Calculated properties

Within r2SCAN+D3(BJ), HfZrS$_2$SeTe (Pm) (superlattice with a 2 + 2 repeat) is found to have a ρ of 5.865 g/cc, an average nearest-neighbor distance ⟨d$_{NN}$⟩ of 2.625 Å, an a of 6.487 Å, a lattice constant b of 3.731 Å, a lattice parameter c of 25.29 Å and a conventional unit-cell parameter β of 91.01 degrees.

Hf$_2$ZrSnH$_8$ (R-3m) (superlattice with a 2 + 2 repeat) was studied in r2SCAN, where its ρ equals 7.678 g/cc, its average nearest-neighbor distance ⟨d$_{NN}$⟩ equals 2.038 Å, its a equals 3.295 Å, its lattice parameter c equals 79.36 Å, its mean interatomic distance between zirconium and its 8 nearest neighbouring atoms equals 2.080 Å and its mean interatomic distance between tin and its 8 nearest neighbouring atoms equals 2.751 Å.